Relaxed structures from a DFT study of interstitial Si in SiC (F-43m); 3C polytype

They can include metastable forms, forms that only their symmetry keeps from distorting, and reference structures, such as a clean host or a free molecule. Many lattices were held, and may come from another functional. Learned potentials proposed many of the starting structures, and made any amorphous part.

A supercell with the defect (45 C and 46 Si atoms), relaxed in r2SCAN:
91
Lattice="6.535 6.535 -4.3567 -6.535 4.3567 -6.535 -6.535 4.3567 6.535" pbc="T T T"
C -1.252 9.646 -9.695
Si -0.004 8.696 -8.694
Si -2.204 10.892 -8.693
C -1.083 7.623 -7.608
C -3.274 9.817 -7.603
C 1.093 9.813 -7.642
Si -5.789 5.102 -6.954
Si -0.001 6.532 -6.529
Si -4.205 6.684 -6.525
Si 2.183 8.709 -6.544
Si -2.14 8.758 -6.531
Si -4.371 10.9 -6.526
C 1.085 7.634 -5.454
C -3.276 11.995 -5.452
C -5.438 14.149 -5.455
C -1.078 5.441 -5.437
C -3.183 7.704 -5.407
C -5.444 9.808 -5.435
C -1.067 9.835 -5.447
C -5.284 5.605 -5.334
Si 2.155 6.534 -4.364
Si 0.003 8.719 -4.362
Si -6.544 10.875 -4.358
Si -2.181 10.903 -4.362
Si -4.317 4.37 -4.333
Si -2.15 6.537 -4.344
Si -6.521 6.571 -4.335
Si -4.35 8.737 -4.345
Si -4.347 13.067 -4.336
C -1.074 3.257 -3.264
C 1.086 5.449 -3.271
C -7.616 5.45 -3.286
C -5.437 7.648 -3.252
C -1.078 7.623 -3.269
C 3.262 7.617 -3.269
C -7.625 9.799 -3.272
C -3.274 9.818 -3.27
C 1.093 9.793 -3.28
C -5.458 11.988 -3.271
C -3.238 5.449 -3.249
Si -2.156 4.348 -2.176
Si -6.522 4.371 -2.19
Si 2.175 4.383 -2.174
Si -8.715 6.544 -2.188
Si -4.349 6.537 -2.181
Si 0.001 6.533 -2.179
Si -6.538 8.721 -2.178
Si -2.19 8.705 -2.207
Si 2.169 8.716 -2.174
Si -8.691 10.889 -2.177
Si -4.363 10.895 -2.181
Si -0.013 10.876 -2.219
C -1.105 9.788 -1.159
C -1.101 1.095 -1.097
C -3.256 3.256 -1.098
C 1.114 3.336 -1.072
C -5.436 5.446 -1.098
C -1.085 5.441 -1.097
C -7.621 7.617 -1.097
C -3.271 7.624 -1.096
C 1.08 7.627 -1.085
C -9.732 9.822 -1.073
C -5.46 9.81 -1.099
C -3.27 11.972 -1.09
Si -2.186 2.184 0.02
Si -4.357 4.343 -0.011
Si 0.007 4.381 0.003
Si -6.54 6.525 -0.011
Si -2.194 6.501 -0.021
Si -8.687 8.711 0.003
Si -4.394 8.7 -0.021
Si -0.077 8.694 -0.022
Si -2.2 10.816 -0.025
C -1.079 3.268 1.087
C -7.632 5.448 1.077
C -3.275 5.427 1.073
C -1.128 7.547 1.09
C -9.795 7.631 1.094
C -5.46 7.613 1.074
C -3.348 9.77 1.088
Si -0.748 10.145 1.753
Si -4.391 6.497 2.145
Si -2.18 4.357 2.172
Si -8.703 6.526 2.186
Si -2.33 8.566 2.174
Si -6.527 8.707 2.178
C -5.462 5.423 3.202
C -3.269 3.276 3.264
C -3.349 7.546 3.294
Si -4.342 4.421 4.334
Si -6.465 6.543 4.338

A supercell with the defect (45 C and 46 Si atoms), relaxed in HSE06:
91
Lattice="6.535 6.535 -4.3567 -6.535 4.3567 -6.535 -6.535 4.3567 6.535" pbc="T T T"
C -1.256 9.643 -9.697
Si -0.005 8.695 -8.695
Si -2.205 10.891 -8.694
C -1.084 7.623 -7.608
C -3.275 9.816 -7.602
C 1.093 9.814 -7.644
Si -5.788 5.102 -6.955
Si -0.001 6.532 -6.529
Si -4.2 6.688 -6.523
Si 2.182 8.71 -6.545
Si -2.138 8.76 -6.531
Si -4.371 10.9 -6.526
C 1.085 7.634 -5.455
C -3.276 11.996 -5.452
C -5.44 14.151 -5.454
C -1.078 5.441 -5.437
C -3.18 7.707 -5.405
C -5.445 9.809 -5.435
C -1.066 9.837 -5.447
C -5.28 5.609 -5.336
Si 2.156 6.535 -4.365
Si 0.003 8.719 -4.362
Si -6.545 10.876 -4.359
Si -2.181 10.903 -4.362
Si -4.316 4.371 -4.334
Si -2.15 6.537 -4.343
Si -6.52 6.572 -4.336
Si -4.35 8.738 -4.345
Si -4.348 13.069 -4.337
C -1.075 3.257 -3.265
C 1.086 5.449 -3.271
C -7.615 5.45 -3.287
C -5.436 7.649 -3.252
C -1.077 7.623 -3.269
C 3.262 7.617 -3.269
C -7.625 9.799 -3.272
C -3.273 9.819 -3.27
C 1.093 9.793 -3.281
C -5.458 11.988 -3.272
C -3.237 5.449 -3.249
Si -2.156 4.348 -2.176
Si -6.521 4.372 -2.191
Si 2.174 4.382 -2.174
Si -8.715 6.543 -2.189
Si -4.349 6.537 -2.181
Si 0.001 6.533 -2.179
Si -6.538 8.721 -2.178
Si -2.19 8.705 -2.207
Si 2.17 8.716 -2.174
Si -8.692 10.888 -2.176
Si -4.364 10.896 -2.181
Si -0.013 10.876 -2.219
C -1.105 9.788 -1.157
C -1.099 1.092 -1.096
C -3.255 3.255 -1.099
C 1.114 3.333 -1.071
C -5.436 5.446 -1.099
C -1.084 5.441 -1.097
C -7.621 7.617 -1.097
C -3.271 7.624 -1.096
C 1.081 7.626 -1.086
C -9.735 9.822 -1.072
C -5.46 9.81 -1.099
C -3.27 11.972 -1.091
Si -2.185 2.182 0.019
Si -4.356 4.343 -0.012
Si 0.007 4.38 0.003
Si -6.539 6.525 -0.011
Si -2.194 6.502 -0.021
Si -8.688 8.711 0.003
Si -4.393 8.7 -0.021
Si -0.076 8.693 -0.024
Si -2.201 10.818 -0.027
C -1.079 3.268 1.086
C -7.632 5.448 1.076
C -3.276 5.427 1.073
C -1.129 7.55 1.09
C -9.795 7.63 1.093
C -5.46 7.613 1.074
C -3.345 9.77 1.089
Si -0.749 10.144 1.753
Si -4.393 6.495 2.146
Si -2.18 4.357 2.171
Si -8.704 6.527 2.185
Si -2.335 8.561 2.176
Si -6.527 8.707 2.178
C -5.464 5.422 3.204
C -3.268 3.275 3.262
C -3.353 7.542 3.297
Si -4.341 4.418 4.332
Si -6.467 6.544 4.337

A supercell with the defect (45 C and 46 Si atoms), relaxed in PBEsol:
91
Lattice="6.535 6.535 -4.3567 -6.535 4.3567 -6.535 -6.535 4.3567 6.535" pbc="T T T"
C -1.259 9.64 -9.696
Si -0.004 8.695 -8.695
Si -2.205 10.892 -8.694
C -1.085 7.621 -7.608
C -3.276 9.814 -7.602
C 1.092 9.814 -7.644
Si -5.783 5.107 -6.962
Si -0.002 6.532 -6.528
Si -4.194 6.695 -6.517
Si 2.18 8.712 -6.545
Si -2.135 8.762 -6.532
Si -4.369 10.898 -6.526
C 1.085 7.634 -5.454
C -3.276 11.996 -5.454
C -5.444 14.155 -5.458
C -1.079 5.442 -5.438
C -3.175 7.712 -5.399
C -5.445 9.808 -5.434
C -1.064 9.839 -5.446
C -5.279 5.61 -5.334
Si 2.159 6.535 -4.365
Si 0.003 8.72 -4.361
Si -6.545 10.878 -4.358
Si -2.182 10.904 -4.362
Si -4.317 4.369 -4.333
Si -2.149 6.536 -4.341
Si -6.521 6.572 -4.335
Si -4.351 8.739 -4.342
Si -4.35 13.07 -4.34
C -1.079 3.26 -3.269
C -7.615 5.449 -3.288
C 1.088 5.447 -3.272
C -5.436 7.65 -3.252
C -1.076 7.624 -3.267
C 3.264 7.616 -3.271
C -7.626 9.8 -3.272
C -3.273 9.821 -3.268
C 1.094 9.793 -3.28
C -5.458 11.99 -3.274
C -3.238 5.45 -3.248
Si -6.52 4.373 -2.192
Si -2.157 4.35 -2.175
Si 2.172 4.38 -2.171
Si -8.713 6.541 -2.19
Si -4.349 6.538 -2.182
Si 0.002 6.531 -2.18
Si -6.538 8.722 -2.177
Si -2.19 8.705 -2.206
Si 2.173 8.715 -2.178
Si -8.693 10.886 -2.175
Si -4.366 10.897 -2.183
Si -0.014 10.875 -2.219
C -1.104 9.789 -1.153
C -1.096 1.089 -1.1
C -3.255 3.256 -1.1
C 1.11 3.324 -1.069
C -5.435 5.447 -1.099
C -1.083 5.442 -1.097
C -7.622 7.617 -1.098
C -3.27 7.625 -1.096
C 1.086 7.624 -1.09
C -9.745 9.818 -1.071
C -5.458 9.811 -1.098
C -3.274 11.977 -1.094
Si -2.183 2.181 0.016
Si -4.356 4.343 -0.012
Si 0.006 4.379 0.005
Si -6.539 6.525 -0.011
Si -2.193 6.504 -0.021
Si -8.69 8.71 0.003
Si -4.391 8.701 -0.021
Si -0.066 8.686 -0.033
Si -2.209 10.829 -0.036
C -1.079 3.266 1.085
C -7.632 5.45 1.078
C -3.274 5.428 1.073
C -9.797 7.631 1.092
C -5.459 7.614 1.075
C -1.126 7.558 1.091
C -3.336 9.772 1.089
Si -0.754 10.139 1.745
Si -4.395 6.493 2.145
Si -2.178 4.357 2.168
Si -8.706 6.528 2.181
Si -2.342 8.554 2.182
Si -6.526 8.708 2.176
C -5.466 5.419 3.209
C -3.264 3.272 3.258
C -3.359 7.537 3.302
Si -4.333 4.407 4.322
Si -6.477 6.551 4.328

A supercell with the defect (45 C and 46 Si atoms), relaxed in RPBE:
91
Lattice="6.535 6.535 -4.3567 -6.535 4.3567 -6.535 -6.535 4.3567 6.535" pbc="T T T"
C -1.256 9.643 -9.694
Si -0.003 8.695 -8.694
Si -2.205 10.892 -8.693
C -1.084 7.621 -7.607
C -3.275 9.815 -7.602
C 1.092 9.814 -7.644
Si -5.784 5.107 -6.962
Si -0.001 6.532 -6.528
Si -4.197 6.692 -6.519
Si 2.181 8.711 -6.545
Si -2.136 8.761 -6.532
Si -4.37 10.899 -6.526
C 1.085 7.634 -5.454
C -3.275 11.995 -5.453
C -5.439 14.15 -5.459
C -1.079 5.441 -5.437
C -3.177 7.71 -5.4
C -5.445 9.808 -5.434
C -1.064 9.838 -5.446
C -5.281 5.608 -5.332
Si 2.157 6.536 -4.365
Si 0.003 8.719 -4.361
Si -6.544 10.877 -4.357
Si -2.182 10.903 -4.362
Si -4.316 4.369 -4.333
Si -2.149 6.536 -4.342
Si -6.522 6.572 -4.334
Si -4.351 8.738 -4.343
Si -4.348 13.069 -4.339
C -1.078 3.259 -3.267
C -7.615 5.45 -3.288
C 1.087 5.447 -3.272
C -5.437 7.649 -3.252
C -1.076 7.623 -3.267
C 3.263 7.617 -3.27
C -7.626 9.799 -3.272
C -3.273 9.82 -3.268
C 1.094 9.792 -3.28
C -5.458 11.99 -3.273
C -3.237 5.449 -3.248
Si -2.157 4.349 -2.176
Si -6.521 4.372 -2.192
Si 2.173 4.382 -2.172
Si -8.714 6.541 -2.189
Si -4.349 6.537 -2.181
Si 0.002 6.532 -2.179
Si -6.538 8.722 -2.177
Si -2.19 8.705 -2.207
Si 2.172 8.715 -2.177
Si -8.692 10.887 -2.175
Si -4.365 10.897 -2.182
Si -0.014 10.875 -2.22
C -1.104 9.789 -1.156
C -1.1 1.093 -1.1
C -3.256 3.256 -1.099
C 1.111 3.329 -1.07
C -5.435 5.446 -1.099
C -1.083 5.442 -1.097
C -7.621 7.617 -1.097
C -3.271 7.625 -1.096
C 1.084 7.625 -1.088
C -9.74 9.819 -1.071
C -5.459 9.811 -1.098
C -3.273 11.975 -1.093
Si -2.185 2.183 0.017
Si -4.356 4.343 -0.012
Si 0.006 4.38 0.005
Si -6.539 6.525 -0.011
Si -2.194 6.503 -0.021
Si -8.689 8.709 0.003
Si -4.392 8.701 -0.021
Si -0.07 8.688 -0.03
Si -2.206 10.825 -0.033
C -1.08 3.267 1.086
C -7.633 5.449 1.077
C -3.274 5.428 1.073
C -9.796 7.63 1.093
C -5.46 7.614 1.074
C -1.127 7.554 1.091
C -3.341 9.772 1.089
Si -0.753 10.14 1.746
Si -4.394 6.494 2.144
Si -2.179 4.357 2.169
Si -8.705 6.527 2.183
Si -2.339 8.557 2.18
Si -6.527 8.708 2.177
C -5.465 5.42 3.205
C -3.265 3.273 3.26
C -3.357 7.539 3.302
Si -4.335 4.412 4.326
Si -6.473 6.549 4.33
